Simulation summary

## La2NiPt3Ge4 in P-4m2, #115
r2SCAN results
mean Bader charge (La): 1.64 e
mean Bader charge (Ni): -0.21 e
mean Bader charge (Pt): -1.23 e
mean Bader charge (Ge): 0.15 e